First-principles data

Formula & System & Theory & Remark & Result \\
\hline
(0001) surface of α-Al2O3, hydroxylated with 15.3 bridging OH per nm² & reaction O-H* + WCl6 → O-WCl5* + HCl (first ligand exchange), 1.37 nm² cell & rev-vdW-DF2//r²SCAN+rVV10 & not checked against measurements; other bonds change too & reaction energy (from the separated reactants to the separated products) -0.74 eV; reaction energy (from the separated reactants to the adsorbed products, before desorption) -1.23 eV; desorption energy of the gaseous product 0.50 eV \\
the reaction Ta(CH3)3(NH2)Cl2* → Ta(CH3)3(NH)Cl2* + H* on N-terminated ε-TaN(10-11) & - & r²SCAN+rVV10//rev-vdW-DF2 & this method puts whole depositions too far uphill; a bond is so stretched that an adsorbate may be little more than its pieces; a pose with a barely broken bond is lower & reaction energy (each species adsorbed separately) -1.39 eV \\